First-principles data

Within r²SCAN, for the best-conducting or the mean polarisation, tetragonal Sc2PtAu (P4/mmm) (remark: above a zero of ε1 at 2.42 eV that is too damped to count) is found to have an energy of the first plasmon for the polarisation of highest conductivity or averaged over polarisations of 11.93 eV.
rhombohedral MgPt4Ga4 (R-3m) was studied in r²SCAN, for the best-conducting or the mean polarisation, where its energy of the first plasmon for the polarisation of highest conductivity or averaged over polarisations equals 15.78 eV.
Within r²SCAN+rVV10, for the best-conducting or the mean polarisation, BaHg2 (Imma) is found to have an energy of the first plasmon for the polarisation of highest conductivity or averaged over polarisations of 6.71 eV.
Within PBEsol, for the best-conducting or the mean polarisation, tetragonal Li2MgPb3 (P4/mmm) (wavelength: 633, thickness: 10) is found to have an energy of the first plasmon for the polarisation of highest conductivity or averaged over polarisations of 12.10 eV.
Within r²SCAN, for the best-conducting or the mean polarisation, tetragonal LiCuTi2O3 (P4/mmm) (wavelength: 633, thickness: 10) (remark: above a zero of ε1 at 1.88 eV that is too damped to count) is found to have an energy of the first plasmon for the polarisation of highest conductivity or averaged over polarisations of 3.08 eV.
Within r²SCAN, for the best-conducting or the mean polarisation, orthorhombic ThCrB4 (Pbam) (remark: above a zero of ε1 at 0.74 eV that is too damped to count) is found to have an energy of the first plasmon for the polarisation of highest conductivity or averaged over polarisations of 17.81 eV.
tetragonal LiHg2In2 (I4/mmm) was studied in r²SCAN+rVV10, for the best-conducting or the mean polarisation, where its energy of the first plasmon for the polarisation of highest conductivity or averaged over polarisations equals 10.29 eV.
cubic MgNiSn (F-43m) was studied in r²SCAN, for the best-conducting or the mean polarisation, where its energy of the first plasmon for the polarisation of highest conductivity or averaged over polarisations equals 14.35 eV.
tetragonal SrAgBr (P4/nmm) was studied in r²SCAN, for the best-conducting or the mean polarisation, where its energy of the first plasmon for the polarisation of highest conductivity or averaged over polarisations equals 3.01 eV.
orthorhombic NiB (Cmcm) was studied in r²SCAN, for the best-conducting or the mean polarisation, where its energy of the first plasmon for the polarisation of highest conductivity or averaged over polarisations equals 23.29 eV.
delta-Pd2Al3 (P-3m1) was studied in r²SCAN, for the best-conducting or the mean polarisation, where its energy of the first plasmon for the polarisation of highest conductivity or averaged over polarisations equals 16.78 eV.
Within r²SCAN+rVV10, for the best-conducting or the mean polarisation, Cu5SnSb3 (Imm2) is found to have an energy of the first plasmon for the polarisation of highest conductivity or averaged over polarisations of 15.28 eV.